{"compound": "Hf5S2Se6Te2", "space_group": "P3m1", "system": "substitutional arsenic impurity at the tellurium site (As_{Te}) (site 1 of 2), on 1 of 6 sublattice sites", "method": "PET-OMat-S (machine-learned potential)", "remark": "doubtful: it includes the strain energy of another functional's geometry", "substitutional energy [eV]": 1.0}
{"compound": "La2Pd2Sn", "system": "(100) film, about 12 Å thick (on the ordered crystal's own axes), with Y for the outermost La", "method": "HSE06 hybrid DFT", "calculated energy band gap [eV]": 0.0}
{"compound": "Nb3WMo4", "space_group": "P4/mmm", "system": "substitutional tantalum impurity at the molybdenum site (Ta_{Mo}) (8-fold site), x_Ta = 6.25%", "method": "r2SCAN meta-GGA", "cell parameter a [angstrom]": 3.206, "unit-cell parameter c [angstrom]": 12.85, "⟨d⟩ from the doped site to its 8 NNs [angstrom]": 2.811, "relative change in volume per atom [%]": 0.503}
{"compound": "NaZn2GaO4", "space_group": "I-42m", "method": "MACE-MPA-0+D3(BJ) (machine-learned potential)", "polycrystalline shear modulus in the Voigt-Reuss-Hill approximation [GPa]": 31.12, "Young's modulus (Voigt–Reuss–Hill average) [GPa]": 85.02, "stiffness matrix element C11 [GPa]": 140.4, "stiffness matrix element C12 [GPa]": 92.21, "stiffness matrix element C13 [GPa]": 96.48, "stiffness matrix element C33 [GPa]": 110.0}
{"compound": "(10-10)-oriented Ni6Ge2Si surface", "space_group": "P-62m", "system": "d_slab = 22.2 Å", "method": "optPBE-vdW", "remark": "doubtful: it includes the strain energy of another functional's geometry", "E_surf [J m-2]": 1.7}
{"compound": "HfNiGe", "space_group": "F-43m", "method": "SevenNet-l3i5 (machine-learned potential)", "formation energy from the elements [eV/atom]": -0.7}
{"compound": "SrCo2Zn3", "space_group": "P6/mmm", "system": "neutral Sr vacancy, 36-atom cell", "method": "vdW-DF2", "remark": "doubtful: the moment doesn't fit the electron count, so bands are partly filled on this k-mesh", "net spin magnetisation per cell [μ_B]": 1.341, "maximum atom-resolved spin moment [μ_B]": 0.957}
{"compound": "(11-20)-oriented CsGeSbBr6 surface", "space_group": "P312", "system": "d_slab = 3.6 Å", "method": "DFT (PBEsol)", "nearest-neighbor distance averaged over all atoms [angstrom]": 2.704, "film thickness (nucleus to nucleus) [angstrom]": 3.844, "shortest interatomic distance [angstrom]": 2.456}
{"compound": "AgCuIn2Bi2", "space_group": "F222", "method": "r2SCAN meta-GGA", "cell parameter a [angstrom]": 5.623, "b [angstrom]": 9.857, "unit-cell parameter c [angstrom]": 10.23, "volumetric mass density [g/cm3]": 9.591, "nearest-neighbor distance averaged over all atoms [angstrom]": 2.941, "shortest interatomic distance [angstrom]": 2.812}
{"compound": "Li2SnS2O", "space_group": "P1", "method": "DFT-LDA", "remark": "doubtful: it includes the strain energy of another functional's geometry", "enthalpy of mixing ΔH_mix from the Cmc21 end members Li2SnO3 and Li2SnS3 [meV per atom]": 23.44}
{"compound": "(101)-oriented Sr3Co2O4Cl2 surface", "space_group": "I4/mmm", "system": "d_slab = 7.6 Å", "method": "HSE12s", "remark": "doubtful: the run may have ended in a false, metastable or unconverged electronic or spin state", "net magnetic moment μ [Bohr magnetons per atom]": 0.4}
{"compound": "(100)-oriented Ag4Zn3 surface", "space_group": "I4/mmm", "system": "d_slab = 4.6 Å", "method": "r2SCAN meta-GGA", "work function Φ [eV]": 3.9}